Simulation summary

TiRhAs [Pnma] | sX-LDA (remark: doubtful: the average over energy may be far from the value at the Fermi level itself, and can even change the other way) | mean density of states in a window of roughly ±0.4 eV centred on E_F: 0.291 states/eV per atom
KHI2 [I4/mcm] | r²SCAN | second-order elastic constant C33: 13.70 GPa | second-order elastic constant C44: 4.05 GPa | Poisson's ratio (Voigt–Reuss–Hill average): 0.269 | speed of sound (longitudinal, polycrystalline): 2.340 km/s | aggregate shear-wave velocity V_S: 1.315 km/s | Debye characteristic temperature from elastic data: 133.3 K